DFT results

Within r²SCAN+rVV10, a slab model of the monoclinic HfO2 (111) surface (P21/c, free-standing, 5 cation layers) (each face with 1 extra O in peroxide form per 49 Å² surface cell) (remark: not checked against measurements) is found to have a mean bond length of surface oxygen with 2 cation neighbours of 1.98 angstrom, a mean QTAIM charge of surface O with 2 nearest-neighbour cations of -1.23 e, a mean bond length of surface oxygen with 3 cation neighbours of 2.13 angstrom, a mean QTAIM charge of surface O with 3 nearest-neighbour cations of -1.31 e, a mean bond length of surface oxygen with 4 cation neighbours of 2.19 angstrom and a mean QTAIM charge of surface O with 4 nearest-neighbour cations of -1.34 e.
Within r²SCAN+rVV10, a vacuum-separated Hf0.5Zr0.5O2 (101) slab containing 8 cation planes and constructed from the non-centrosymmetric orthorhombic structure (space group Pca2_1) (polar axis c, Hf and Zr in alternate planes, at -3% biaxial strain, bare, faces named by its polarization as cut) (remark: not checked against measurements; the film left that phase as it relaxed, and what it became depends on the search) is found to have an average M–O_2c bond length on the positive polar face of 2.04 angstrom, an average Bader charge of 2-fold coordinated O on the positive polar surface of -1.25 e, an average M–O_3c bond length on the positive polar face of 2.14 angstrom and an average Bader charge of 3-fold coordinated O on the positive polar surface of -1.30 e.